Computed values

Task: estimate the B2GP-PLYP-D3(BJ)//ωB97X-D3(BJ) result for NiPr2⁻ formation from SiCl2(NiPr2) by gas-phase DEA with loss of neutral SiCl2 (remark: not checked against measurements).
Answer: 0 K thermochemical threshold energy 1.53 eV

Q: What does CCSD(T)//ωB97X-D3(BJ) give for the gas-phase electron-impact dissociative ionization e + CoFCl2 → CoFCl⁺ + Cl + 2e (remark: not checked against measurements)?
A: The 0 K thermochemical threshold energy is 12.74 eV.

Q: What does B2GP-PLYP-D3(BJ)//ωB97X-D3(BJ) give for the gas-phase dissociative electron attachment e⁻ + Co(MeCp)(CO)2 → Co(CO)2 + MeCp⁻ (remark: not checked against measurements; spin-contaminated)?
A: The 0 K thermochemical threshold energy is 2.21 eV.

Task: estimate the r2SCAN-D4//ωB97X-D3(BJ) result for the gas-phase dissociative ionization e⁻ + WI6 → WI5⁺ + I + 2 e⁻ (remark: not checked against measurements; a ground state's spin is unsure; the neutral has a lower form).
Answer: 0 K thermochemical threshold energy 8.59 eV

Q: What does r2SCAN-D4//ωB97X-D3(BJ) give for the gas-phase dissociative ionization e⁻ + AlH(PH3) → Al(PH3)⁺ + H + 2 e⁻ (remark: not checked against measurements)?
A: The 0 K thermochemical threshold energy is 8.48 eV.

Task: estimate the B2GP-PLYP-D3(BJ)//ωB97X-D3(BJ) result for the gas-phase dissociative electron attachment e⁻ + InF(NH2) → In(NH2) + F⁻ (remark: not checked against measurements).
Answer: 0 K thermochemical threshold energy -0.31 eV

Task: estimate the r2SCAN-D4//ωB97X-D3(BJ) result for the gas-phase dissociative ionization e⁻ + AlCpMe2 → AlMe2⁺ + Cp + 2 e⁻ (remark: not checked against measurements).
Answer: 0 K thermochemical threshold energy 9.49 eV

Q: What does PBE0-D3(BJ)//ωB97X-D3(BJ) give for dissociative electron capture by gaseous YCl2Br to give YCl2⁻ and atomic bromine (remark: not checked against measurements)?
A: The 0 K thermochemical threshold energy is 3.24 eV.

Q: What does PBE0-D3(BJ)//ωB97X-D3(BJ) give for dissociative electron capture by gaseous ZnH(OH) to give Zn(OH)⁻ and atomic hydrogen (remark: not checked against measurements)?
A: The 0 K thermochemical threshold energy is 1.85 eV.

Q: What does PBE0-D3(BJ)//ωB97X-D3(BJ) give for the gas-phase dissociative ionization e⁻ + AlMe2(NMe3) → AlMe(NMe3) + CH3⁺ + 2 e⁻ (remark: not checked against measurements)?
A: The 0 K thermochemical threshold energy is 12.38 eV.

Task: estimate the ωB97M-V//ωB97X-D3(BJ) result for the gas-phase dissociative electron attachment e⁻ + W(O)H → WH⁻ + O (remark: not checked against measurements).
Answer: 0 K thermochemical threshold energy 6.12 eV

Q: What does B2GP-PLYP-D3(BJ)//ωB97X-D3(BJ) give for the gas-phase ion-pair formation e⁻ + SiH2(NHtBu) → SiH(NHtBu)⁺ + H⁻ + e⁻ (remark: not checked against measurements)?
A: The 0 K thermochemical threshold energy is 9.43 eV.